DFT results

At the r²SCAN+rVV10//rev-vdW-DF2 level, the reaction Ru(C6H6)(chd)* → Ru(chd)* + C6H6* on Ru(0001) precovered with 1.3 chd per nm² (1.59 nm² cell, chd: 1,3-cyclohexadiene) (remark: the same calculation in rev-vdW-DF2 missed its lab check on clean surfaces' barriers; the search may have missed a lower arrangement of the layer; the path may rise further; only an estimate, as no saddle converged) shows an activation barrier from the adsorbed reactant of 0.87 eV.
According to optB88-vdW//rev-vdW-DF2, the surface reaction MoO(OH)Cl2_ads → MoO2Cl2_ads + H_ads on single-crystal Mo(321) (remark: the same calculation in rev-vdW-DF2 missed its lab check) has an activation barrier from the adsorbed reactant of 0.82 eV.